Computed values

Task: estimate the DFT-PBEsol result for a single Mo adatom on Al(111) with Pd in a quarter of its top layer (remark: the same calculation in r2SCAN+rVV10 missed its lab check on metal adatoms; the adatom is partly embedded, or the surface buckles under it; functionals disagree on its spin; the added element's arrangement is assumed).
Answer: ΔE_ads from the free atom (negative = exothermic) -4.589 eV

Q: What does HSE06+D3(BJ)//r2SCAN+rVV10 give for a single Pd adatom on monolayer 1T-HfS2 (remark: the same calculation in r2SCAN+rVV10 missed its lab check on metal adatoms)?
A: The ΔE_ads from the free atom (negative = exothermic) is -3.276 eV.

Q: What does RPBE give for an isolated W adatom on Ta(110) whose top layer contains Pd at a fraction of 1/4 (remark: the same calculation in r2SCAN+rVV10 missed its lab check on metal adatoms; the added element's arrangement is assumed)?
A: The ΔE_ads from the free atom (negative = exothermic) is -5.629 eV.

Task: estimate the RPBE result for an Ir adatom on Zn(0001) (remark: the same calculation in r2SCAN+rVV10 missed its lab check on metal adatoms; the adatom is metastable, as it's lower once it enters or rearranges the surface; the adatom is partly embedded, or the surface buckles under it).
Answer: ΔE_ads from the free atom (negative = exothermic) -4.838 eV

Task: estimate the RPBE result for a Ge monomer on bare TaC(100) (remark: not checked against measurements).
Answer: ΔE_ads from the free atom (negative = exothermic) -3.366 eV

Q: What does DFT-PBEsol give for an In adatom on W(211) (remark: the same calculation in r2SCAN+rVV10 missed its lab check on metal adatoms)?
A: The ΔE_ads from the free atom (negative = exothermic) is -4.019 eV.

Q: What does DFT-PBEsol give for a Ge adatom on Ti(0001) (remark: not checked against measurements; the program warned about an electronic state)?
A: The ΔE_ads from the free atom (negative = exothermic) is -5.033 eV.

Q: What does r2SCAN+rVV10 give for an Ir adatom on Ag(110) (remark: this method missed its lab check on metal adatoms; the adatom is metastable, as it's lower once it enters or rearranges the surface; functionals disagree on its spin)?
A: The ΔE_ads from the free atom (negative = exothermic) is -4.433 eV.

Q: What does RPBE give for one copper adatom on a 1×1 commensurate nickel overlayer two atomic layers thick on Ru(0001) (remark: the same calculation in r2SCAN+rVV10 missed its lab check on metal adatoms; the adatom is metastable, as it's lower once it enters or rearranges the surface; it's partly embedded in the top layer; the added element's arrangement is assumed)?
A: The ΔE_ads from the free atom (negative = exothermic) is -2.616 eV.

Task: estimate the RPBE result for a Cr adatom on Au(100) (remark: the same calculation in r2SCAN+rVV10 missed its lab check on metal adatoms).
Answer: ΔE_ads from the free atom (negative = exothermic) -2.429 eV

Task: estimate the DFT-PBEsol result for one tungsten adatom on a 1×1 commensurate ruthenium overlayer two atomic layers thick on Cu(111) (remark: the same calculation in r2SCAN+rVV10 missed its lab check on metal adatoms; the adatom is partly embedded, or the surface buckles under it; probably depends on the cell's size; the added element's arrangement is assumed).
Answer: ΔE_ads from the free atom (negative = exothermic) -9.212 eV

Q: What does r2SCAN+rVV10 give for a Ti adatom on Re(0001) (remark: this method missed its lab check on metal adatoms)?
A: The ΔE_ads from the free atom (negative = exothermic) is -5.224 eV.

Task: estimate the DFT-PBEsol result for an Au adatom on Ir(110) (remark: the same calculation in r2SCAN+rVV10 missed its lab check on metal adatoms).
Answer: ΔE_ads from the free atom (negative = exothermic) -4.173 eV

Q: What does DFT-PBEsol give for a lone Al atom adsorbed on Pt(111) with both in-plane lattice constants expanded by 1.5% (remark: the same calculation in r2SCAN+rVV10 missed its lab check on metal adatoms)?
A: The ΔE_ads from the free atom (negative = exothermic) is -5.267 eV.

Q: What does RPBE give for one cobalt adatom on a 1×1 commensurate silver overlayer two atomic layers thick on Mo(110) (remark: the same calculation in r2SCAN+rVV10 missed its lab check on metal adatoms; a lower site may have been missed; the added element's arrangement is assumed)?
A: The ΔE_ads from the free atom (negative = exothermic) is -2.198 eV.

Q: What does rev-vdW-DF2 give for a Cr monomer on bare AlN(10-10) (remark: the same calculation in r2SCAN+rVV10 missed its lab check on metal adatoms)?
A: The ΔE_ads from the free atom (negative = exothermic) is -2.055 eV.